Calculated properties

Task: estimate the PET-OMat-S (machine-learned potential) result for NiAu3Nb (C2/c) (remark: without LO-TO splitting).
Answer: maximum zone-center phonon frequency (no LO-TO splitting) 200 1/cm

Task: estimate the GGA-PBEsol result for NbCa2O4 (I4/mmm) (with the lattice vectors of Sr2NbO4).
Answer: calculated energy gap 0.00 eV

Task: estimate the r²SCAN result for In2LiAgTe4 (Fmm2).
Answer: calculated energy gap 0.88 eV

Q: What does r²SCAN give for MnCa2Se3 (Cmcm) (magnetic ordering: ferromagnetic)?
A: The cell volume per atom is 25.8 A^3/atom.